DFT results

Calculations on MnBeSe2 (space group P-4m2) with AK13 yield a net magnetization of 1.25 Bohr magnetons per atom.

With PBEsol+SOC, we obtain for MgMnSi (space group P4/nmm) a net magnetization of 0.57 Bohr magnetons per atom.

Calculations on a (001) slab of CoIr (space group Pnma, no. 62) (10.3 Å film) with DFT-PBEsol yield a net magnetization of 0.83 Bohr magnetons per atom.

Calculations on a (110) slab of Al₃CoRhIr (space group P4mm, no. 99) (8.3 Å film) with DFT-r2SCAN yield a net magnetization of 0.11 Bohr magnetons per atom.

Calculations on a (311) slab of L12 Ni₃Pt (6.5 Å film) with HISS (remark: doubtful) yield a net magnetization of 0.74 Bohr magnetons per atom.

Calculations on a (100) slab of Al₃Co₄Ta (space group I4/mmm, no. 139) (8.2 Å film) with HSE12 yield a net magnetization of 0.58 Bohr magnetons per atom.

With DFT-r2SCAN, we obtain for the (100) surface of Cd4MnS4Se (space group I-4) (13.8 Å film) a net magnetization of 0.50 Bohr magnetons per atom.

With DFT-r2SCAN, we obtain for an atomically thin sheet of brucite-type H₂CoO₂ (1 layer) a net magnetization of 0.60 Bohr magnetons per atom.

Calculations on a (001) slab of Co₂Ir (space group C2/m, no. 12) (5.8 Å film) with GAM yield a net magnetization of 1.61 Bohr magnetons per atom.

Calculations on the (10-10) surface of Mn3Cu4Ge2 (space group P-62m) (6.0 Å film) with HISS yield a net magnetization of 1.46 Bohr magnetons per atom.

Calculations on RhCrHf₂ (space group P4/mmm, no. 123) with DFT-HSE06 yield a net magnetization of 0.27 Bohr magnetons per atom.

Calculations on CrPd4 (space group I4/m) with HISS (remark: not the ground state) yield a net magnetization of 0.79 Bohr magnetons per atom.

Calculations on a (101) film of Mn3N2 (about 11 Å thick, with Co for the outermost Mn) with vdW-DF-C09 yield a net magnetization of 0.93 Bohr magnetons per atom.

With DFT (LDA), we obtain for Ir₃Fe₁₃ (space group P4/mmm, no. 123) a net magnetization of 2.19 Bohr magnetons per atom.

Calculations on Ni₂Fe₂Mn (space group C2/m, no. 12) with DFT-PBEsol (remark: doubtful) yield a net magnetization of 0.58 Bohr magnetons per atom.

With r²SCAN+rVV10, we obtain for the (110) surface of Fe3Co3Ni (space group I4mm) (3.5 Å film) a net magnetization of 2.24 Bohr magnetons per atom.

With PBEsol+SOC, we obtain for a (100) slab of Os₂GdSi₂ (space group I4/mmm, no. 139) (4.1 Å film) a net magnetization of 1.42 Bohr magnetons per atom.

With DFT-HSE06, we obtain for a (100) slab of MnMg₂Se₃ (space group Imm2, no. 44) (8.4 Å film) (remark: not the ground state) a net magnetization of 0.83 Bohr magnetons per atom.

With DFT-r2SCAN, we obtain for MoKRbCl₄Br₂ (space group C2, no. 5) a net magnetization of 0.22 Bohr magnetons per atom.

With PBEsol+SOC, we obtain for Fe7Co (space group I4/mmm) a net magnetization of 2.33 Bohr magnetons per atom.

Calculations on a (110) slab of RuCr₃ (space group P4/mmm, no. 123) (4.0 Å film) with DFT-r2SCAN (remark: doubtful) yield a net magnetization of 0.48 Bohr magnetons per atom.

Calculations on a (001) slab of Ni₂Pt₄Co₃ (space group C2/m, no. 12) (15.0 Å film) with DFT-HSE06 yield a net magnetization of 1.11 Bohr magnetons per atom.

With DFT-r2SCAN, we obtain for a (110) slab of InFe₂Nb (space group Fm3̄m, no. 225) (6.4 Å film) a net magnetization of 1.12 Bohr magnetons per atom.

Calculations on a (100) slab of CuPtFe (space group Imm2, no. 44) (5.4 Å film) with AM05 yield a net magnetization of 1.11 Bohr magnetons per atom.

With DFT (LDA), we obtain for the (101) surface of Pd5Ni (space group P4/mmm) (10.6 Å film) a net magnetization of 0.37 Bohr magnetons per atom.

Calculations on TlSmSe₂ (space group R3̄m, no. 166) with DFT-HSE06 (remark: doubtful: the run may have ended in a false, metastable or unconverged electronic or spin state) yield a net magnetization of 1.29 Bohr magnetons per atom.

With DFT-PBEsol, we obtain for Ag₄PdNi₃Mg (space group Imm2, no. 44) a net magnetization of 0.05 Bohr magnetons per atom.

Calculations on the (101) surface of Ti5MnRh4 (space group P4/mmm) (8.7 Å film) with DFT-r2SCAN (remark: doubtful) yield a net magnetization of 0.20 Bohr magnetons per atom.

Calculations on a (101̄0) thin film of PtCo₄Fe (about 10 Å thick) with DFT-r2SCAN yield a net magnetization of 1.83 Bohr magnetons per atom.

With WC, we obtain for Co₃Ti (space group I4/mmm, no. 139) a net magnetization of 0.74 Bohr magnetons per atom.

Calculations on the (100) surface of Fe2Pt2Pd5 (space group C2/m) (8.2 Å film) with DFT-PBEsol yield a net magnetization of 0.99 Bohr magnetons per atom.

Calculations on a (112̄0) slab of Pd₃Co₅ (space group P3m1, no. 156) (3.9 Å film) with DFT-PBEsol yield a net magnetization of 1.28 Bohr magnetons per atom.